Computed values

1. RbIF (I4/mmm): r2SCAN frequency of the highest optical mode at Γ in the computed cell 261.5 cm⁻¹
2. Hg3SSe2 (Cc): r2SCAN frequency of the highest optical mode at Γ in the computed cell 255.2 cm⁻¹